First-principles data

Calculations on In₃Ga₂AlSb₆ (Pm, monoclinic) with DFT-PBEsol yield a calculated ε(lowest unoccupied) − ε(highest occupied) of 0.000 eV.
Calculations on a neutral Sc vacancy (12-fold site) in Sc6RuBi2 (P-62m) (27-atom cell, from the pure elements) with optB88-vdW (remark: doubtful: it includes the strain energy of another functional's geometry) yield a formation energy of 1.81 eV.
Calculations on the ScIrGa₂ (001) surface (P2₁/m, monoclinic) (9.6 Å film) with DFT-r2SCAN yield an average DOS within approximately ±0.2 eV of the Fermi level of 0.392 states/eV per atom.
With PET-MAD-S 1.6 (machine-learned potential), we obtain for Mo₂Zn (P3̄m1, trigonal) an average volume per atom of 15.1 Å3/atom.